First-principles data

formula & space group & functional & index of refraction along a at a wavelength of 589 nm & real part of the refractive index for E ∥ b at 589 nm & c-axis refractive index at 589 nm \\
\hline
BiAg$_2$Cs$_4$Sb & Amm2 & r2SCAN+rVV10 shifted to the HSE06 gap & 4.05 & 2.90 & 4.34 \\